First-principles data

AgBi2S3Cl in P2_1/m by r²SCAN -> mean force-constant self-term for Ag 23 N/m, mean force-constant self-term for Bi 98 N/m, mean force-constant self-term for S 87 N/m, mean force-constant self-term for Cl 38 N/m
NaSr3BiO6 in R-3c by r²SCAN -> mean force-constant self-term for Na 66 N/m, mean force-constant self-term for Sr 113 N/m, mean force-constant self-term for Bi 510 N/m, mean force-constant self-term for O 136 N/m